First-principles data

With MS-PBEl, we obtain for Al3 Ga1 Nb4 Ru4 V4 (P-43m, No. 215) (remark: doubtful: it includes the strain energy of another functional's geometry) an E_form of -0.48 eV atom⁻¹.